DFT-PBEsol run on (101) surface of α-cristobalite SiO2 with 4.9 Q³ silanols/nm², band of the Si-O stretch of OH bonded to Si (mixed with the bend of OH bonded to Si; motion of the slab's own bonds; one mode per cell) at the reacting site before the step Hf-O-H* + Ti(OMe)4 → Hf-O-Ti(OMe)3* + MeOH (earlier: HfCl4 binds at O-H and loses Cl as HCl, then H2O replaces the grafted group's Cl with OH, releasing HCl (three times)), 1.6 nm² supercell finished: mean length of the stretching bonds = 1.621 Å